When an O atom (neighbours Ga at 1.86 Å (which has 4 O), Zn at 1.95 Å (4 O), In at 2.11 Å (5 O)) in InGaZnO4 (amorphous, low density, 5.24 g/cm³) (quenched structure 1, no defects, broadening of 1 eV, energy axis shifted so the ZnO peak matches experiment) is calculated with r²SCAN with a full core hole (remark: not checked against measurements; a learned potential made the glass), the peak cross-section of the O K-edge absorption (1st of 3 peaks) is 0.92 Mb, the peak cross-section of the O K-edge absorption (2nd of 3 peaks) is 0.92 Mb and the peak cross-section of the O K-edge absorption (3rd of 3 peaks) is 0.38 Mb.